Computed values

At the r²SCAN level, the (20-1) surface of Ba2Cu(PO4)2 (space group C2/m) (ending in Ba over O) shows a surface energy of 0.55 J/m2.